DFT results

## In2Ga2Sb3As (space group P4mm)
r2SCAN results
remark: doubtful: the cell and its end members may not have kept one structure
excess enthalpy over a mechanical mixture of P4/nmm InGaSb2 and P4/nmm InGaAs2: 22.32 meV atom⁻¹